DFT results

[r²SCAN] BiRh3O6 (space group Cmmm): C_abs/V of a small sphere in water (400–700 nm) = 14 μm²/μm³, C_abs/V of a small sphere in water (700–1350 nm) = 11 μm²/μm³
[r²SCAN] ScCu2Zn (space group Fm-3m): C_abs/V of a small sphere in water (400–700 nm) = 28 μm²/μm³, C_abs/V of a small sphere in water (700–1350 nm) = 4.3 μm²/μm³
[r²SCAN] Ca2Zn3 (space group Cmcm): C_abs/V of a small sphere in water (400–700 nm) = 34 μm²/μm³, C_abs/V of a small sphere in water (700–1350 nm) = 4.0 μm²/μm³
[r²SCAN] B2 RuSi: C_abs/V of a small sphere in water (400–700 nm) = 10 μm²/μm³, C_abs/V of a small sphere in water (700–1350 nm) = 10 μm²/μm³
[r²SCAN] Ca3Ni6Cu2Al (space group R-3m): C_abs/V of a small sphere in water (400–700 nm) = 20 μm²/μm³, C_abs/V of a small sphere in water (700–1350 nm) = 4.5 μm²/μm³
[r²SCAN] Y5AgAl4 (space group P4/mmm): C_abs/V of a small sphere in water (400–700 nm) = 14 μm²/μm³, C_abs/V of a small sphere in water (700–1350 nm) = 3.7 μm²/μm³
[r²SCAN] Pd8Cu2Au3 (space group P2/m): C_abs/V of a small sphere in water (400–700 nm) = 18 μm²/μm³, C_abs/V of a small sphere in water (700–1350 nm) = 4.3 μm²/μm³
[r²SCAN] Sr2CuIn3 (space group Cm): C_abs/V of a small sphere in water (400–700 nm) = 18 μm²/μm³, C_abs/V of a small sphere in water (700–1350 nm) = 5.3 μm²/μm³
[r²SCAN] NiCu4Ga (space group C2/m): C_abs/V of a small sphere in water (400–700 nm) = 21 μm²/μm³, C_abs/V of a small sphere in water (700–1350 nm) = 4.1 μm²/μm³
[r²SCAN] Zr4TiRu5 (space group P4/mmm): C_abs/V of a small sphere in water (400–700 nm) = 9.0 μm²/μm³, C_abs/V of a small sphere in water (700–1350 nm) = 4.3 μm²/μm³
[r²SCAN] Mg14CuGa (space group P-6m2): C_abs/V of a small sphere in water (400–700 nm) = 5.3 μm²/μm³, C_abs/V of a small sphere in water (700–1350 nm) = 1.4 μm²/μm³
[r²SCAN] TaNi12Si3 (space group P4/mmm): C_abs/V of a small sphere in water (400–700 nm) = 14 μm²/μm³, C_abs/V of a small sphere in water (700–1350 nm) = 2.6 μm²/μm³
[r²SCAN] TiNbSnB (space group P-6m2): C_abs/V of a small sphere in water (400–700 nm) = 10 μm²/μm³, C_abs/V of a small sphere in water (700–1350 nm) = 5.7 μm²/μm³
[r²SCAN] Mg3Au4In7 (space group C2/m): C_abs/V of a small sphere in water (400–700 nm) = 8.1 μm²/μm³, C_abs/V of a small sphere in water (700–1350 nm) = 2.0 μm²/μm³
[r2SCAN+rVV10] BaRh2Bi2 (space group Fddd): C_abs/V of a small sphere in water (400–700 nm) = 20 μm²/μm³, C_abs/V of a small sphere in water (700–1350 nm) = 6.7 μm²/μm³
[r²SCAN] Sc8P3OS4 (space group R-3m): C_abs/V of a small sphere in water (400–700 nm) = 18 μm²/μm³, C_abs/V of a small sphere in water (700–1350 nm) = 20 μm²/μm³
[r²SCAN] La7Ni16 (space group I-42m): C_abs/V of a small sphere in water (400–700 nm) = 12 μm²/μm³, C_abs/V of a small sphere in water (700–1350 nm) = 4.1 μm²/μm³
[r²SCAN] Hf3Zr2In3 (space group Pmmm): C_abs/V of a small sphere in water (400–700 nm) = 16 μm²/μm³, C_abs/V of a small sphere in water (700–1350 nm) = 5.2 μm²/μm³
[r²SCAN] RbAu2Tl2 (space group C2/m): C_abs/V of a small sphere in water (400–700 nm) = 22 μm²/μm³, C_abs/V of a small sphere in water (700–1350 nm) = 7.1 μm²/μm³
[r²SCAN] Zr5Si3 (space group I4/mcm): C_abs/V of a small sphere in water (400–700 nm) = 13 μm²/μm³, C_abs/V of a small sphere in water (700–1350 nm) = 6.5 μm²/μm³
[r²SCAN] AuCr2S4 (space group Fd-3m): C_abs/V of a small sphere in water (400–700 nm) = 11 μm²/μm³, C_abs/V of a small sphere in water (700–1350 nm) = 7.1 μm²/μm³
[r²SCAN] Ca2PdAu3 (space group Pmm2): C_abs/V of a small sphere in water (400–700 nm) = 20 μm²/μm³, C_abs/V of a small sphere in water (700–1350 nm) = 9.9 μm²/μm³
[r²SCAN] Pd5Si3 (space group C2/c): C_abs/V of a small sphere in water (400–700 nm) = 18 μm²/μm³, C_abs/V of a small sphere in water (700–1350 nm) = 5.9 μm²/μm³
[r²SCAN] hcp Rh: C_abs/V of a small sphere in water (400–700 nm) = 6.4 μm²/μm³, C_abs/V of a small sphere in water (700–1350 nm) = 1.8 μm²/μm³
[r²SCAN] Ti2Nb3Mo2 (space group C2/m): C_abs/V of a small sphere in water (400–700 nm) = 12 μm²/μm³, C_abs/V of a small sphere in water (700–1350 nm) = 3.7 μm²/μm³
[r²SCAN] CaAg4In8 (space group I4/mmm): C_abs/V of a small sphere in water (400–700 nm) = 8.8 μm²/μm³, C_abs/V of a small sphere in water (700–1350 nm) = 2.1 μm²/μm³
[r²SCAN] Ni3AuSi6 (space group R-3m): C_abs/V of a small sphere in water (400–700 nm) = 11 μm²/μm³, C_abs/V of a small sphere in water (700–1350 nm) = 5.7 μm²/μm³
[r²SCAN] CaCu4Ga6 (space group P-6m2): C_abs/V of a small sphere in water (400–700 nm) = 11 μm²/μm³, C_abs/V of a small sphere in water (700–1350 nm) = 2.6 μm²/μm³
[r²SCAN] Y6Ag5Sn (space group Immm): C_abs/V of a small sphere in water (400–700 nm) = 23 μm²/μm³, C_abs/V of a small sphere in water (700–1350 nm) = 9.0 μm²/μm³
[r²SCAN] LaY2ScO (space group P4/mmm): C_abs/V of a small sphere in water (400–700 nm) = 23 μm²/μm³, C_abs/V of a small sphere in water (700–1350 nm) = 5.9 μm²/μm³
[r²SCAN] Hf2ZrIn (space group I4/mmm): C_abs/V of a small sphere in water (400–700 nm) = 15 μm²/μm³, C_abs/V of a small sphere in water (700–1350 nm) = 5.3 μm²/μm³
[r²SCAN] Y3GeSe2 (space group Immm): C_abs/V of a small sphere in water (400–700 nm) = 14 μm²/μm³, C_abs/V of a small sphere in water (700–1350 nm) = 15 μm²/μm³